Simulation summary

## Mo (space group Im-3m), in tension along [110], other stresses relaxed
r²SCAN results
remark: past the first instability in r2SCAN
true tensile stress (at 22.5% tensile strain): 41.3 GPa
true tensile stress (at 25% tensile strain): 42.7 GPa
true tensile stress (at 27.5% tensile strain): 43.5 GPa
true tensile stress (at 30% tensile strain): 43.9 GPa
true tensile stress (at 32.5% tensile strain): 43.8 GPa
true tensile stress (at 35% tensile strain): 43.4 GPa

## unsupported (100) nanosheet comprising 8 cationic layers of t-Hf<sub>0.5</sub>Zr<sub>0.5</sub>O<sub>2</sub> (P42/nmc), orientation given for a 3.6 Å × 3.6 Å × 5.2 Å cell, alternating hafnium and zirconium planes, 2×1 lateral cell, bare surfaces
r2SCAN+rVV10 results
remark: not checked against measurements; it may have no barrier to the lower form; only metastable
mean bond length in cation layer 7 (counted from the face with the higher vacuum level): 2.132 Å
mean bond length in cation layer 8 (counted from the face with the higher vacuum level): 2.117 Å